Simulation summary

formula; space group; system; functional; result
BaZnAsF; P4/nmm; gap: G0W0, wavelength: 808, thickness: 500; an independent-particle absorption spectrum (r²SCAN, shifted to G0W0's gap); "calculated height of the onset of absorption above the band gap 1.56 eV; refractive index at 808 nm 2.72; birefringence at 808 nm 0.300"
CsVCl6; R-3m; gap: HSE06, wavelength: 577, thickness: 500; an independent-particle absorption spectrum (r²SCAN+rVV10, shifted to HSE06's gap); "calculated height of the onset of absorption above the band gap 0.21 eV; spread of the onset of absorption between polarisations 0.03 eV; absorption coefficient at 577 nm 7.17 per μm; limiting solar efficiency of a film 500 nm thick 23.0 %; refractive index at 577 nm 3.24; birefringence at 577 nm 0.276"
Ba2Ni3F12; P-1; gap: HSE06, wavelength: 589, thickness: 500; an independent-particle absorption spectrum (r²SCAN+U, shifted to HSE06's gap); "calculated height of the onset of absorption above the band gap 0.08 eV; absorption coefficient at 589 nm 3.52 per μm; limiting solar efficiency of a film 500 nm thick 21.4 %; refractive index at 589 nm 1.60; birefringence at 589 nm 0.157"
KMgSb; P4/nmm; gap: HSE06, wavelength: 589, thickness: 500; an independent-particle absorption spectrum (r²SCAN, shifted to HSE06's gap); "calculated height of the onset of absorption above the band gap 0.23 eV; spread of the onset of absorption between polarisations 0.41 eV; absorption coefficient at 589 nm 1.03 per μm; limiting solar efficiency of a film 500 nm thick 17.6 %; refractive index at 589 nm 3.18; birefringence at 589 nm 0.231"